1. In₂AsBi [P-4m2, no. 115], substitutional Sn impurity at the Bi site, 1 in every 8 substituted: r2SCAN lattice parameter along the a axis 4.525 Å, cell parameter along the c axis 6.460 Å, average distance from the dopant site to its 4 nearest neighbors 2.776 Å, change in cell volume per atom -0.595 %
2. Sc₃InN₄ [I4/mmm, no. 139], substitutional C impurity at the N site (next to 2 In and 4 Sc), 6.25% C-doped: r2SCAN lattice parameter along the a axis 4.547 Å, cell parameter along the c axis 9.192 Å, average distance from the dopant site to its 6 nearest neighbors 2.296 Å, change in cell volume per atom 0.730 %
3. Sc₈In₂Ga₂ON₁₁ [Cm, no. 8]: r2SCAN lattice parameter along the a axis 11.03 Å, b-axis lattice constant 6.324 Å, cell parameter along the c axis 9.450 Å
4. Ge₆SSeTe₄ [P3m1, no. 156], substitutional Sn impurity at the Ge site (site 3 of 6), 4.17% Sn-doped: r2SCAN+rVV10 lattice parameter along the a axis 4.079 Å, cell parameter along the c axis 21.34 Å, average distance from the dopant site to its 3 nearest neighbors 2.947 Å, change in cell volume per atom 1.277 %
5. LaAu₆ [C2/c, no. 15]: r2SCAN lattice parameter along the a axis 7.900 Å, b-axis lattice constant 7.929 Å, cell parameter along the c axis 9.124 Å, mass density 15.59 g/cc, average nearest-neighbor distance 2.834 Å, β angle of the conventional unit cell 99.96 degrees
6. HfTi₃Ge₂Si₆ [C2, no. 5], substitutional Al impurity at the Ge site (10-fold site), 1 in every 6 substituted: r2SCAN lattice parameter along the a axis 4.909 Å, b-axis lattice constant 8.434 Å, cell parameter along the c axis 8.687 Å, average distance from the dopant site to its 10 nearest neighbors 2.733 Å, change in cell volume per atom 0.158 %
7. SrLa₃Ti₄O₁₂ [Pmm2, no. 25]: r2SCAN lattice parameter along the a axis 5.553 Å, b-axis lattice constant 7.823 Å, cell parameter along the c axis 5.595 Å
8. La3CSb [Pm-3m], Y substituting for La, 1 in 24: r2SCAN lattice parameter along the a axis 5.174 Å, average distance from the dopant site to its 2 nearest neighbors 2.440 Å, change in cell volume per atom -0.733 %
9. α-NiMoO₄, substitutional Fe impurity at the Ni site (site 2 of 2), 1 in every 4 substituted: r2SCAN lattice parameter along the a axis 9.587 Å, b-axis lattice constant 8.760 Å, cell parameter along the c axis 7.664 Å, average distance from the dopant site to its 6 nearest neighbors 2.053 Å, change in cell volume per atom 0.825 %
10. BiAsSe₂Te [C2/m, no. 12]: rev-vdW-DF2 lattice parameter along the a axis 7.067 Å, b-axis lattice constant 4.080 Å, cell parameter along the c axis 19.22 Å, mass density 6.879 g/cc, average nearest-neighbor distance 2.825 Å, mean interatomic distance between tellurium and its 6 nearest neighbouring atoms 3.118 Å
11. SnGe₅ [P1, no. 1], substitutional Bi impurity at the Sn site (site 2 of 2), 1 in every 6 substituted: r2SCAN lattice parameter along the a axis 4.135 Å, b-axis lattice constant 8.296 Å, cell parameter along the c axis 9.258 Å, average distance from the dopant site to its 4 nearest neighbors 2.738 Å, change in cell volume per atom 1.445 %
12. MgLaZn₂In [I-4m2, no. 119], substitutional Ge impurity at the In site, 1 in every 5 substituted: r2SCAN lattice parameter along the a axis 4.398 Å, cell parameter along the c axis 11.42 Å, average distance from the dopant site to its 4 nearest neighbors 2.660 Å, change in cell volume per atom -1.745 %
13. Cd₃HgZn₄S₈ [Pm, no. 6], substitutional Au impurity at the Zn site (site 1 of 4), 1 in every 8 substituted: r2SCAN lattice parameter along the a axis 6.881 Å, b-axis lattice constant 3.976 Å, cell parameter along the c axis 13.41 Å, average distance from the dopant site to its 4 nearest neighbors 2.482 Å, change in cell volume per atom 0.694 %
14. NiAl7 [Fm-3m]: r2SCAN lattice parameter along the a axis 7.802 Å
15. Sc₆GeS₅ [C2/m, no. 12], substitutional P impurity at the S site (site 3 of 3), 1 in every 20 substituted: r2SCAN lattice parameter along the a axis 6.463 Å, b-axis lattice constant 11.18 Å, cell parameter along the c axis 6.455 Å, average distance from the dopant site to its 6 nearest neighbors 2.598 Å, change in cell volume per atom 0.294 %
16. Hf₄SiN₃ [P6₃/mmc, no. 194], substitutional S impurity at the N site (site 1 of 2), 1 in every 18 substituted: r2SCAN lattice parameter along the a axis 3.235 Å, cell parameter along the c axis 23.76 Å, average distance from the dopant site to its 6 nearest neighbors 2.505 Å, change in cell volume per atom 2.125 %
17. AgCuInGaSe₄ [I-4, no. 82], substitutional Tl impurity at the In site, 1 in every 4 substituted: r2SCAN lattice parameter along the a axis 5.917 Å, cell parameter along the c axis 11.37 Å, average distance from the dopant site to its 4 nearest neighbors 2.704 Å, change in cell volume per atom 0.624 %
18. Heusler MgNi₂Sb, substitutional Pb impurity at the Sb site, 1 in every 8 substituted: r2SCAN lattice parameter along the a axis 6.126 Å, average distance from the dopant site to its 8 nearest neighbors 2.738 Å, change in cell volume per atom 0.758 %
19. SrMg₂N₂ [P4mm, no. 99], substitutional Cu impurity at the Mg site, 12.5% Cu-doped: r2SCAN lattice parameter along the a axis 3.757 Å, cell parameter along the c axis 5.692 Å, average distance from the dopant site to its 4 nearest neighbors 2.231 Å, change in cell volume per atom -1.184 %
20. Ti3Au4Al [I4/mmm]: PBEsol lattice parameter along the a axis 4.404 Å, cell parameter along the c axis 13.57 Å, mass density 12.09 g/cc, average nearest-neighbor distance 2.743 Å, min. internuclear distance 2.728 Å
21. D022 TaAl₃, substitutional Sc impurity at the Ta site, 1 in every 9 substituted: r2SCAN lattice parameter along the a axis 3.845 Å, cell parameter along the c axis 8.559 Å, average distance from the dopant site to its 12 nearest neighbors 2.844 Å, change in cell volume per atom 1.108 %
22. MgV2O4 [I41/amd], Ru substituting for V, 1 in 8: r2SCAN lattice parameter along the a axis 5.913 Å, cell parameter along the c axis 8.468 Å, average distance from the dopant site to its 6 nearest neighbors 2.088 Å, change in cell volume per atom 0.601 %
23. RbAgZnSe2 [C2/m], Cd substituting for Ag, 1 in 6: r2SCAN lattice parameter along the a axis 5.983 Å, b-axis lattice constant 14.06 Å, cell parameter along the c axis 6.793 Å, average distance from the dopant site to its 2 nearest neighbors 2.775 Å, change in cell volume per atom 2.030 %
24. Nb₈AsP₇ [Amm2, no. 38], substitutional Bi impurity at the P site (site 3 of 5), 1 in every 14 substituted: r2SCAN lattice parameter along the a axis 3.374 Å, b-axis lattice constant 6.789 Å, cell parameter along the c axis 23.18 Å, average distance from the dopant site to its 6 nearest neighbors 2.727 Å, change in cell volume per atom 2.633 %